First-principles data

Li2TiV2O6 [C2/m, No. 12], double counting: following, kelvin: 600 by r²SCAN+DMFT at 600 K, paramagnetic → paramagnet's gap by DMFT 1.2 eV, paramagnet's largest lasting local moment along one axis by DMFT 1.89 μB, largest instantaneous local moment along one axis by DMFT 2.11 μB
Zn2V4O9 [P-1, No. 2], double counting: fixed, kelvin: 600 by r²SCAN+DMFT at 600 K with a fixed double counting, paramagnetic → paramagnet's gap by DMFT 0.0 eV, paramagnet's largest lasting local moment along one axis by DMFT 1.63 μB, largest instantaneous local moment along one axis by DMFT 2.01 μB
V6O11 [P-1, No. 2], double counting: fixed, bands: pbesol, kelvin: 600 by PBEsol+DMFT at 600 K with a fixed double counting, paramagnetic → paramagnet's gap by DMFT 0.0 eV, paramagnet's largest lasting local moment along one axis by DMFT 1.65 μB, largest instantaneous local moment along one axis by DMFT 2.03 μB
Cu2NiO3 [Pmmn, No. 59], double counting: following, kelvin: 600 by r²SCAN+DMFT at 600 K, paramagnetic → paramagnet's gap by DMFT 2.7 eV, paramagnet's largest lasting local moment along one axis by DMFT 1.86 μB, largest instantaneous local moment along one axis by DMFT 1.89 μB
3R-NbS2 [R3m, No. 160], double counting: following, kelvin: 600 by r²SCAN+DMFT at 600 K, paramagnetic → paramagnet's gap by DMFT 0.0 eV, mass enhancement by DMFT 1.18; vs measured: NbS2 (phase not stated): band gap 0 eV (a metal, no gap)
VS3 [P21/m], double counting: following, kelvin: 600 by r²SCAN+DMFT at 600 K, paramagnetic → paramagnet's gap by DMFT 0.0 eV, paramagnet's largest lasting local moment along one axis by DMFT 0.96 μB, largest instantaneous local moment along one axis by DMFT 1.86 μB
cubic SrVO3, double counting: following, kelvin: 600 by r²SCAN+DMFT at 600 K, paramagnetic → paramagnet's gap by DMFT 0.0 eV
cubic perovskite BaMoO3, double counting: following, kelvin: 600 by r²SCAN+DMFT at 600 K, paramagnetic → paramagnet's gap by DMFT 0.0 eV
BaSrHfNbO6 [F-43m], double counting: following, kelvin: 600 by r²SCAN+DMFT at 600 K, paramagnetic → paramagnet's gap by DMFT 0.0 eV